tetragonal HgCd₃Te₄ in I-42m, tetragonal, cobalt in an interstitial position
functional: r²SCAN+rVV10
effective volume of one added cobalt atom: 20.8 Å3
change in total magnetic moment of the cell on adding one Co atom: 1.95 μ_B